WC predicts that Au3S2Se2Ta [Cmm2, No. 35] (remark: doubtful: it includes the strain energy of another functional's geometry) has an energy of mixing ΔE_mix (reference states: Au3TaSe4 and Au3TaS4, both in space group P-43m) of -4.413 meV/atom.

SevenNet-0 (machine-learned potential) gives a (110)-oriented surface of CoRuTaZn [F-43m, No. 216] (d_slab = 4.2 Å) a γ_surf of 1.65 J/m^2.

PBEsol+DMFT gives the (11-20) surface of NaCrSe2 [R3m] (5.6 Å film) a largest long-lived d-shell local moment in the paramagnetic state of 3.377 μ_B and a maximum short-time (τ = 0) d-shell moment of 3.603 μ_B.

HSE06 gives BeMg3S4 [I-42m, No. 121] a CBM effective mass of 0.43 mₑ.

r²SCAN gives lead incorporated on the indium sublattice in a sheet of InSbSe3 (x_Pb = 14.3%) a total spin magnetic moment of the cell of 0.998 μ_B and a maximum atom-resolved spin moment of 0.087 μ_B.

PET-OMat-S (machine-learned potential) predicts that a neutral carbon monovacancy in CNb2S MAX phase (vs. pure elements, 32 atoms/cell) has an E_f of 1.34 eV.

r²SCAN predicts that the (110) surface of Hf4CuZn [P4/mmm] (6.7 Å film) has a D(E) averaged from about 0.2 eV below to about 0.2 eV above EF of 1.192 states/eV per atom.

r²SCAN+rVV10 gives a (11-20)-oriented surface of C3CrMoW [P3m1, No. 156] (d_slab = 8.5 Å) a work function of 4.52 eV.